{"formula": "CoNiSi₆Ti", "sg": "I4mm", "case": "(100)-oriented surface, 3.6 Å thick film", "xc": "DFT (r2SCAN)", "remark": "doubtful", "electronic DOS in a window of about ±0.2 eV centered on the Fermi energy [states/eV per atom]": 0.232}
{"formula": "β-O₇Si₂Y₂", "case": "Al_Si center, 1 out of 6", "xc": "DFT (PBEsol)", "a-axis length [Å]": 6.811, "lattice parameter b [Å]": 9.079, "lattice parameter c [Å]": 4.792, "average bond length at the dopant site (4 nearest neighbors) [Å]": 1.754, "change in average atomic volume [%]": 1.615}
{"formula": "CoMo₂", "sg": "I4/mcm", "xc": "EAM (force field)", "atomic volume [Å3/atom]": 14.3}
{"formula": "ordered AlAs₀.₇₅P₀.₂₅", "sg": "P4̄3m", "xc": "DFT (LDA)", "density ρ [g cm⁻³]": 3.466, "mean nearest-neighbour distance [Å]": 2.398, "a-axis length [Å]": 5.585, "average distance between P and its 4 nearest neighbours [Å]": 2.377, "average distance between As and its 4 nearest neighbours [Å]": 2.433}